| Formula | Symmetry | Case | expt. | Theory | Remark | Result |
|---|---|---|---|---|---|---|
| ordered Ba0.5Sr0.5O | P4/mmm, No. 123 | (110) facet, 13.6 Å film | - | PBE+rVV10L | - | electron affinity χ 1.28 eV |
| ordered Ga0.2Al0.8Sb | R3m, No. 160 | - | Ga0.2Al0.8Sb (alloy, F-43m): band gap = 1.49 eV (300 K, cast ingot, p-type 8.6e17 to 2.8e18 cm-3, optical) | r2SCAN meta-GGA | - | theoretical band gap Eg 1.00 eV |
| Pb3ZrHfSnO9 | Cm | - | - | r2SCAN meta-GGA | doubtful: it includes the strain energy of another functional's geometry | energy relative to the composition-weighted average of Pb3ZrSn2O9 and Pb3ZrHf2O9 in their Cm forms -4.479 meV per atom |
| ordered Sc0.5In0.5N | P3m1, No. 156 | (11-20) facet, 5.3 Å film | - | PET-OMAD-S (machine-learned potential) | - | surface energy per unit area 1.55 J/m^2 |